Crystal & Case & Method & Remark & Result \\
\hline
Al4/Cu(100) & unreacted with the surface & r2SCAN+rVV10 & this method missed its lab check; a larger cell may hold a lower, longer shape & energy of the heaped or upright form less the flat-lying form 1.87 eV \\
the gas-phase dissociative ionization e⁻ + n-C5H12 → CH3CH2CH2CH2CH2⁺ (rearranged) + H + 2 e⁻ & parent molecule: pentane & r2SCAN-D4//ωB97X-D3(BJ) & - & thermodynamic energy threshold E_thr at 0 K 11.03 eV \\